Calculated properties

## monoclinic Y4RhTe3 [P2/c]
r²SCAN+rVV10 results
Y–Rh nearest-neighbor distance: 2.73 Å
Y–Te nearest-neighbor distance: 3.03 Å

## Ge3(BF4)F5 [P21/c]
r²SCAN+rVV10 results
energy above the ground-state hull: 7 meV atom⁻¹
cohesive energy per atom: 4.52 eV atom⁻¹
calculated density: 3.67 g/cc

## monoclinic NaMoO2(PO4) [P21/c]
DFT (r2SCAN) results
electron occupation of the 4d subshell per molybdenum atom: 3.4
molybdenum 4d band centre (filled states only, valence band top at zero): -4.14 eV
electron occupation of the 3p subshell per phosphorus atom: 1.0
phosphorus 3p band centre (filled states only, valence band top at zero): -5.08 eV
electron occupation of the 2p subshell per oxygen atom: 4.9
oxygen 2p band centre (filled states only, valence band top at zero): -2.59 eV

## orthorhombic Ti3IrN [Cmcm]
DFT (r2SCAN) results
interband ε2 at 0.5 eV: 56
interband ε2 at 0.75 eV: 49
interband ε2 at 1 eV: 38
interband ε2 at 1.25 eV: 33
interband ε2 at 1.5 eV: 31
interband ε2 at 2 eV: 21

## orthorhombic V2Pd6Zn [Fmmm]
DFT (r2SCAN) results
volume per atom: 14.6 Å3/atom

## monoclinic Co4MnS8 [C2/m]
DFT (r2SCAN) results
electric field gradient Vzz at Mn: -1.87 ×10²¹ V/m²
manganese electric field gradient (EFG) asymmetry parameter: 0.31
abs(CQ) for Mn: 14.9 MHz
highest Mn NQR frequency: 4.40 MHz

## triclinic Zr13Zn2 [P-1]
DFT (r2SCAN) results
24 component of the elastic stiffness tensor in Voigt notation: -1.0 GPa
25 component of the elastic stiffness tensor in Voigt notation: -0.3 GPa
26 component of the elastic stiffness tensor in Voigt notation: 4.3 GPa
34 component of the elastic stiffness tensor in Voigt notation: -3.9 GPa
35 component of the elastic stiffness tensor in Voigt notation: 0.1 GPa
36 component of the elastic stiffness tensor in Voigt notation: -5.7 GPa

## tetragonal TlHg6Se4Br5 [I4/m]
r²SCAN+rVV10 results
11 component of the elastic stiffness tensor in Voigt notation: 41.3 GPa
12 component of the elastic stiffness tensor in Voigt notation: 21.0 GPa
13 component of the elastic stiffness tensor in Voigt notation: 18.4 GPa
33 component of the elastic stiffness tensor in Voigt notation: 34.5 GPa
44 component of the elastic stiffness tensor in Voigt notation: 5.7 GPa
66 component of the elastic stiffness tensor in Voigt notation: 10.2 GPa

## EuCuGa3 [I4mm]
DFT (r2SCAN) results
reflectance at a wavelength of 450 nm: 53 %
reflectance at a wavelength of 550 nm: 58 %
reflectance at a wavelength of 633 nm: 57 %
reflectance at a wavelength of 650 nm: 57 %

## monoclinic K2PbCdF6 [P21/c]
DFT (r2SCAN) results
electric field gradient Vzz at Cd: 1.36 ×10²¹ V/m²
cadmium electric field gradient (EFG) asymmetry parameter: 0.65

## monoclinic LiFeVSe3 [P21/m]
DFT (r2SCAN) results
magnetic moment per atom: 0.00 μB per atom

## monoclinic TlAlV2O8 [C2/m]
DFT (r2SCAN) results
electric field gradient Vzz at Tl: 16.5 ×10²¹ V/m²
thallium electric field gradient (EFG) asymmetry parameter: 0.48
electric field gradient Vzz at Al: -0.48 ×10²¹ V/m²
aluminum electric field gradient (EFG) asymmetry parameter: 0.40
abs(CQ) for Al: 1.69 MHz
highest Al NQR frequency: 0.493 MHz

## La6PtBr10 [P-1]
r²SCAN+rVV10 results
calculated band gap: 0.38 eV

## Ba2PdF6 [Cmce]
DFT (r2SCAN) results
electron occupation of the 5p subshell per barium atom: 5.9
barium 5p band centre (filled states only, valence band top at zero): -10.62 eV
electron occupation of the 4d subshell per palladium atom: 8.4
palladium 4d band centre (filled states only, valence band top at zero): -1.13 eV
electron occupation of the 2p subshell per fluorine atom: 5.7
fluorine 2p band centre (filled states only, valence band top at zero): -3.61 eV

## orthorhombic ordered CuSb0.5As0.5 [Amm2]
DFT (r2SCAN) results
volume per atom: 19.2 Å3/atom

## rhombohedral Ca2DyUO6 [R3]
r²SCAN+U results
ΔE to next VB (same spin): 1.36 eV
absolute energy difference between the majority- and minority-spin VBMs: 1.27 eV